Computed values

r²SCAN predicts that InGaZnO4 (R3m) with W on 11.1% of the Zn sites (1.4×10²¹ cm⁻³) (crystal with Ga and Zn in separate layers, periodic array of neutral dopants, at the undoped r2SCAN lattice, site symmetry m, no spin-orbit coupling) (remark: not checked against measurements) has a mean energy of the second-lowest majority-spin W d level in the conduction band (above the valence band edge) of 4.66 eV, a bottom of the second-lowest majority-spin W d level in the conduction band (above the valence band edge) of 4.56 eV, a top of the second-lowest majority-spin W d level in the conduction band (above the valence band edge) of 4.81 eV, a filling of the second-lowest majority-spin W d level in the conduction band of 0.0 % and a share on W of the second-lowest majority-spin W d level in the conduction band of 61 %. TASK on r²SCAN geometries predicts that the Ia-3 phase of In2O3 with tungsten incorporated at 3.12% of its indium sites (9.5×10²⁰ dopants per cm³) (periodic supercell, dopant charge state q = 0, site next to 6 O, undoped r2SCAN cell parameters, site point group 2, SOC not included) (remark: not checked against measurements; another form is close in energy, and other methods may prefer it) has a mean energy of the second-lowest majority-spin W d level in the conduction band (above the valence band edge) of 4.44 eV, a bottom of the second-lowest majority-spin W d level in the conduction band (above the valence band edge) of 4.32 eV, a top of the second-lowest majority-spin W d level in the conduction band (above the valence band edge) of 4.58 eV, a filling of the second-lowest majority-spin W d level in the conduction band of 0.0 % and a share on W of the second-lowest majority-spin W d level in the conduction band of 57 %. TASK on r²SCAN geometries predicts that SnO2 (P42/mnm) with W on 2.08% of the Sn sites (5.7×10²⁰ cm⁻³) (periodic array of neutral dopants, at the undoped r2SCAN lattice, no spin-orbit coupling) (remark: not checked against measurements; dopant states pin the Fermi level, so the carrier count is an estimate) has a mean energy of the second-lowest majority-spin W d level in the conduction band (above the valence band edge) of 3.57 eV, a bottom of the second-lowest majority-spin W d level in the conduction band (above the valence band edge) of 3.42 eV, a top of the second-lowest majority-spin W d level in the conduction band (above the valence band edge) of 3.66 eV, a filling of the second-lowest majority-spin W d level in the conduction band of 2 % and a share on W of the second-lowest majority-spin W d level in the conduction band of 73 %.